First-principles data

r²SCAN+rVV10 predicts that polar orthorhombic (Pca21) ZrO<sub>2</sub> with La on 6.25% of the cation sites and Nb on 6.25% of the cation sites ((001) growth plane, 0% biaxial strain, disorder represented by a single quasi-random Zr<sub>28</sub>La<sub>2</sub>Nb<sub>2</sub>O<sub>64</sub> supercell) has a mean Bader charge of La of 2.15 e, a mean Bader charge of Zr of 2.69 e, a mean Bader charge of Nb of 2.87 e and a mean Bader charge of O of -1.33 e.

r²SCAN+rVV10 gives monoclinic (P21/c) Hf0.5Zr0.5O2 with La on 12.5% of the cation sites and W on 6.25% of the cation sites (stress-free, one quasi-random Hf13Zr13La4W2O64 cell) (remark: the monoclinic phase is strongly distorted) a mean Bader charge of La of 2.16 e, a mean Bader charge of Hf of 2.72 e, a mean Bader charge of Zr of 2.69 e, a mean Bader charge of W of 3.17 e and a mean Bader charge of O of -1.33 e.

r²SCAN+rVV10 gives antipolar orthorhombic (Pbca) ZrO2 with La on 12.5% of the cation sites and compensating vacancies on 3.12% of the O sites, with the dopants clustered on neighbouring sites (stress-free, Zr28La4O62 cell) a mean Bader charge of La of 2.14 e, a mean Bader charge of Zr of 2.68 e and a mean Bader charge of O of -1.35 e.

r²SCAN+rVV10 gives polar orthorhombic (Pca21) HfO2 with La on 6.25% of the cation sites, Si on 3.12% of the cation sites and compensating vacancies on 1.56% of the O sites (stress-free, one quasi-random Hf29La2SiO63 cell) (remark: a more distorted form of the stress-free polar phase is lower) a mean Bader charge of La of 2.15 e, a mean Bader charge of Hf of 2.73 e, a mean Bader charge of Si of 3.27 e and a mean Bader charge of O of -1.38 e.